* Sc2AlN3 [I4/mmm], +2.4% biaxial strain in the (110) plane: PBE calculated energy band gap 0.36 eV
* rhombohedral CsNaPb2F6 [R3]: HSE06@PBE calculated energy band gap 4.91 eV
* Ga4P3As [P-4m2]: PBE+D3 calculated energy band gap 1.33 eV [measured: GaP0.75As0.25 (alloy, F-43m): band gap 2.12 eV (300 K, indirect, single-crystal epitaxial film, optical measurement)]
* YScSi2O7 [C2], C2 order with 100% unlike pairs: HSE06 calculated energy band gap 6.70 eV
* monoclinic GeSi3 [Cm]: GFN1-xTB (tight binding) calculated energy band gap 0.49 eV
* hexagonal Hf3AlC2 [P6_3/mmc], on the lattice of Ti3AlC2: r2SCAN calculated energy band gap 0.00 eV
* monoclinic Ge2Sb2S5 [Cm]: HSEsol calculated energy band gap 0.64 eV
* KCsClI [P4/mmm]: HSE06 calculated energy band gap 5.06 eV
* monoclinic BAlN2 [Cm]: PBE calculated energy band gap 4.24 eV
* tetragonal Sr2HfSnO6 [P4/mmm], at 12 GPa: TASK calculated energy band gap 6.57 eV
* rhombohedral Al2PAs [R3m]: HSEsol calculated energy band gap 2.01 eV
* tetragonal perovskite strontium stannate: HSE06 calculated energy band gap 3.37 eV [measured: SrSnO3 (Pnma): band gap 4.0 eV (approximate value)]